Calculated properties

Q: What does hybrid DFT (HSE06) give for C replacing O ($\mathrm{C_{O}}$) in α-gallia (+4 charge state, C relaxes to an interstitial-like position next to the vacated site)?
A: The length of each of the 2 shortest C–O contacts, counting neighbors of C and of its unrelaxed position is 1.31 angstrom, the C–O bond-stretching force constant k (2 closest O among the neighbours of C and of its original site) is 30.7 eV/Å², the length of each of the 2 shortest C–Ga contacts, counting neighbors of C and of its unrelaxed position is 2.84 angstrom, the C–Ga bond-stretching force constant k (2 closest Ga among the neighbours of C and of its original site) is 0.1 eV/Å², the d(C–Ga) for the 3rd–4th closest Ga atoms among the neighbours of C and of its original site is 3.04 angstrom and the longitudinal spring constant between carbon and its 3rd through 4th nearest gallium atoms among the neighbors of its relaxed and initial positions is 0.5 eV/Å².

Q: What does hybrid DFT (HSE06) give for C on Zr's site in monoclinic ZrO2 (P21/c) (neutral, C relaxed off the site, like an interstitial beside a vacancy)?
A: The C–O distance (6th nearest O among the neighbors of C and of its original site) is 3.27 angstrom, the radial force constant for the 6th shortest C–O contact (counting O atoms neighbouring C or its unrelaxed site) is -1.0 eV/Å², the C–O distance (7th nearest O among the neighbors of C and of its original site) is 3.33 angstrom, the radial force constant for the 7th shortest C–O contact (counting O atoms neighbouring C or its unrelaxed site) is -0.6 eV/Å², the C–O distance (8th nearest O among the neighbors of C and of its original site) is 3.38 angstrom and the radial force constant for the 8th shortest C–O contact (counting O atoms neighbouring C or its unrelaxed site) is -0.6 eV/Å².

Q: What does DFT (r2SCAN) give for C replacing Al ($\mathrm{C_{Al}}$) in α-aluminium oxide (No. 167) (charge state +1, C relaxed off-center)?
A: The length of each of the 3 shortest C–O contacts, counting neighbors of C and of its unrelaxed position is 1.30 angstrom, the C–O bond-stretching force constant k (3 closest O among the neighbours of C and of its original site) is 29.7 eV/Å², the d(C–O) for the 4th–6th nearest O atoms among those neighbouring C or its original site is 2.76 angstrom and the C–O stretching force constant for the 4th to 6th nearest O among the neighbors of C and of its initial site is -1.0 eV/Å².

Q: What does DFT (PBEsol) give for C on Zn's site in wurtzite ZnO (P63mc) (charge +2, C relaxed off the site)?
A: The d(C–O) for the nearest O atom among the neighbours of C and of its original site is 1.31 angstrom, the C–O distance for the 2nd to 3rd nearest O atoms among the neighbors of C and of its initial site is 1.32 angstrom and the C–O distance (4th nearest O among the neighbors of C and of its original site) is 2.61 angstrom.

Task: estimate the DFT (PBEsol) result for C on Be's site in wurtzite BeO (P63mc) (charge -4, C relaxed off the site, like an interstitial beside a vacancy).
Answer: d(C–O) for the nearest O atom among the neighbours of C and of its original site 1.44 angstrom, stretching constant k(C–O) for the nearest O among atoms neighboring C or its starting site 22.9 eV/Å², length of each of the 2 shortest C–Be contacts, counting neighbors of C and of its unrelaxed position 1.66 angstrom, C–Be bond-stretching force constant k (2 closest Be among the neighbours of C and of its original site) 13.1 eV/Å², d(C–Be) for the 3rd–4th closest Be atoms among the neighbours of C and of its original site 1.72 angstrom and longitudinal spring constant between carbon and its 3rd through 4th nearest beryllium atoms among the neighbors of its relaxed and initial positions 8.6 eV/Å²